With PBEsol, we obtain for trigonal HgMgTe3Zn (No. 156) a Debye temperature ΘD from the average sound velocity of 168.3 K.
With MACE-MPA-0 (machine-learned potential), we obtain for HfZrSiGeO8 (I-4m2) a Debye temperature ΘD from the average sound velocity of 560.4 K.